DFT results

AlLaSe2 (No. 11); DFT-r2SCAN; electron effective mass m* 0.39 m₀
AuCsClF2 (No. 12); DFT-r2SCAN (remark: doubtful); electron effective mass m* 6.52 m₀
TiGeO4 (No. 119); DFT-PBEsol (remark: doubtful); electron effective mass m* 1.03 m₀
Zn3Mg3S4Te2 (No. 156); DFT-r2SCAN; electron effective mass m* 0.21 m₀
H2Sb2ZrO6 (P-3m1); r2SCAN+D3(BJ); electron effective mass m* 0.70 m₀
NbBiSr2O6 (No. 148); DFT-r2SCAN; electron effective mass m* 0.54 m₀
PoCl (C2/m); rVV10 (remark: doubtful: the gap is so narrow that the bands may be inverted); electron effective mass m* 0.18 m₀
GaScSe2O6F2 (No. 6); DFT-r2SCAN; electron effective mass m* 0.75 m₀